Calculated properties

When the O atom (of those within 4 Å) whose 1s level changes most at an O vacancy (charge 0) in amorphous In₂O₃ (a-In₂O₃) is calculated with r2SCAN with half a core hole (remark: such values missed their lab check; a learned potential made the glass; most sites may ionize in a larger cell; some sites aren't minima in HSE06; some sites include a lasting rearrangement of the glass), the ⟨ΔE_centroid⟩ (O K-edge XAS, same atom with defect minus without, mean over 12 sites) is -0.12 eV, the O K-edge XANES centroid shift vs. the same atom without the defect (min of 12 sites) is -0.55 eV, the ΔE_centroid (O K-edge XAS, same atom with defect minus without, max over 12 sites) is 0.46 eV, the O K-edge XAS centroid shift std. dev. (1σ, 12 sites) is 0.27 eV, the shift of the centroid of the O K-edge absorption (relative to the same atom without the defect, mean over the 5 sites where it's bonded to 3 In) is -0.18 eV and the shift of the centroid of the O K-edge absorption (relative to the same atom without the defect, mean over the 7 sites where it's bonded to 4 In) is -0.08 eV. When CH3CH2CH2CH2 adsorbed on Ni/Si-terminated NiSi(111) is calculated with r2SCAN+rVV10//rev-vdW-DF2 (remark: the same calculation in rev-vdW-DF2 missed its lab check), the formation energy relative to CH₄(g) and H₂(g) is 1.43 eV. We ran rev-vdW-DF2 with spin-orbit coupling on a 3-layer stack of BN in Ab Bc Ab stacking (sites lettered from the bottom, anions in capitals) (remark: not checked against measurements) and found that its layer-projected weight of the conduction band minimum (CBM) on layer 2 from the bottom is 67 % and its layer-projected weight of the conduction band minimum (CBM) on layer 3 from the bottom is 17 %. We ran dielectric-dependent range-separated hybrid r2SCAN on nickel adatom on free-standing single-layer 1T-HfSe₂ (remark: depends on the cell's size; the same atoms are lower as another defect; a charge is only barely stable; such values missed their lab check) and found that its (+2/+1) level relative to the valence band maximum is 0.01 eV, its (+2/+1) level's depth below the conduction band minimum is 2.04 eV and its vacuum-referenced (+2/+1) charge transition level is -6.48 eV. When the reaction O-SiH(NMe2)2* + N2O → O-Si(NMe2)2(OH)* + N2 (oxidant's insertion; following O-H* + SiH(NMe2)3 → O-SiH(NMe2)2* + HNMe2; the grafted Si is bonded to one O of the surface) on α-cristobalite SiO₂(101) terminated by 4.9 non-geminal single silanol groups per nm² (1.63 nm² simulation cell) is calculated with transition-state theory on ωB97M-V//r2SCAN+rVV10 with a CCSD(T) cluster correction (remark: not checked against measurements), the lg(r/s⁻¹) per free surface site, gas → TS, 1 Torr, 100 °C is -22.2, the lg(r/s⁻¹) per free surface site, gas → TS, 1 Torr, 200 °C is -16.8, the lg(r/s⁻¹) per free surface site, gas → TS, 1 Torr, 300 °C is -13.3, the lg(r/s⁻¹) per free surface site, gas → TS, 1 Torr, 400 °C is -10.7, the log10 of the rate constant in s⁻¹ from the adsorbed state at 100 °C is -17.0 and the log10 of the rate constant in s⁻¹ from the adsorbed state at 200 °C is -10.8. When the gas-phase reaction Rh(MeCp)(CO)2 + NH3 → Rh(NH2)(CO)2 + MeCpH is calculated with r2SCAN-D4//PBE0-D3(BJ) (remark: not checked against measurements), the enthalpy of reaction at 298 K is 172.8 kJ mol⁻¹. We ran ωB97M-V//ωB97X-D3(BJ) on the gas-phase dissociative electron attachment e⁻ + BCl2(OiPr) → BCl2⁻ + OiPr (remark: not checked against measurements) and found that its minimum energy thermochemically required for the reaction at 0 K is 4.53 eV. When a Si dangling bond (backed by two Ge and one O) near the interface of HfO2/SiO2 on Si0.75Ge0.25(001) strained to Si (0.4 Å into the Si0.75Ge0.25 from interface 4, the lower (001) face of Si0.75Ge0.25 against SiO2) is calculated with r²SCAN (remark: one site in one model; one charge is only metastable; the same calculation in HSE06 failed its lab check on Si and SiC), the ε(+1/0) − E_VBM, Si₀.₇₅Ge₀.₂₅ is -0.28 eV. We ran r²SCAN on polar orthorhombic Hf₀.₅Zr₀.₅O₂ (space group 29) with cation-site Be at 3.12% and compensating O vacancies on 1.56% of the O sublattice ((111) film, 0% epitaxial strain, one Zr₁₆Hf₁₅BeO₆₃ SQS supercell) (remark: not checked against measurements) and found that its average clamped static dielectric constant is 23.3, its clamped out-of-plane dielectric constant of the film (static) is 23.9, its ε∞ (mean) is 4.78, its εaa(0) at fixed strain, a being the long axis is 19.9, its ε22(0), electronic plus ionic, at fixed strain is 25.2 and its εc at fixed strain (static, polar axis) is 24.9. When the decomposition of surface-bound CHOH to surface-bound HCO and hydrogen adatom on Ir(211) is calculated with optB88-vdW//rev-vdW-DF2 (remark: not checked against measurements), the ΔrE for separately adsorbed species is -0.58 eV. When the Σ99 (771)[1-10] symmetric tilt grain boundary in diamond-cubic C is calculated with r²SCAN (remark: not checked against measurements; a lower structure may exist), the ideal fracture energy referenced to plain, relaxed crystal surfaces is 7.82 J/m^2. We ran transition-state theory with Eckart tunneling on ωB97M-V//ωB97X-D3(BJ) on the gas-phase oxidative addition MoCp2 + SiH4 → MoH(SiH3)Cp2 (remark: this method missed its lab check on rates; spin-contaminated; needs a change of spin, so may be far slower; may be far slower at low pressure) and found that its log10 of the high-pressure-limit rate constant (cm³ molecule⁻¹ s⁻¹) for the singlet pathway at 100 °C is -18.8, its log10 of the high-pressure-limit rate constant (cm³ molecule⁻¹ s⁻¹) for the singlet pathway at 200 °C is -17.5, its log10 of the high-pressure-limit rate constant (cm³ molecule⁻¹ s⁻¹) for the singlet pathway at 300 °C is -16.7 and its log10 of the high-pressure-limit rate constant (cm³ molecule⁻¹ s⁻¹) for the singlet pathway at 400 °C is -16.1. We ran harmonic transition-state theory on rev-vdW-DF2 on the reaction cyclo[CH(SiH)CHCHCHCH]* → cyclo[CH(Si)CHCHCHCH]* + H* on Si-terminated Mo3Si(110) (remark: this method missed its lab check on barriers) and found that its decadic logarithm of the forward rate coefficient in s⁻¹ at 200 °C is 10.7, its decadic logarithm of the forward rate coefficient in s⁻¹ at 300 °C is 11.1 and its decadic logarithm of the forward rate coefficient in s⁻¹ at 400 °C is 11.5. When interstitial H in amorphous InGaZnO4 of low density (5.53 g/cm³) (charge -1, with H bonded to Zn at 1.76 Å, In at 1.94 Å, and 2.44 Å from the nearest O) is calculated with r²SCAN (remark: a learned potential made the glass; this method's wavenumbers just missed their lab check), the maximum harmonic vibrational wavenumber of H is 1301 cm-1 and the net charge on H by Bader partitioning is -0.48 e. We ran r2SCAN+rVV10 on ZrO₂:(Gd,Nb) in the polar Pca2₁ phase, on 12.5% and 12.5% of cation sites respectively (zero pressure, one Zr₂₄Gd₄Nb₄O₆₄ SQS) and found that its mean net Bader charge of Gd is 2.21 e, its mean net Bader charge of Zr is 2.69 e, its mean net Bader charge of Nb is 2.87 e and its mean net Bader charge of O is -1.33 e. When a freestanding (101)-oriented rutile TiO₂ (P42/mnm) film 5 cation layers thick (unpassivated) is calculated with HSE06 on r2SCAN+rVV10 geometries (remark: this method missed its lab check; the k-mesh can miss a band edge), the ionisation energy I from bulk Ev (mean of top and bottom faces) is 7.50 eV.